First-principles data

crystal; case; method; TS C···N distance (bond cleavage) [Å]; magnitude of the TS imaginary frequency with the slab atoms held fixed [1/cm]; net adsorbate charge at the transition state from Bader analysis [e]; change in forward activation energy on including zero-point energy [eV]
reaction iPr-amd* → CH3CH(CH3)NCCH3* + CH3CH(CH3)N* on Al/Cu-terminated θ-CuAl2(101); iPr-amd: N,N'-diisopropylacetamidinate; rev-vdW-DF2; 1.93; 312; -2.03; -0.09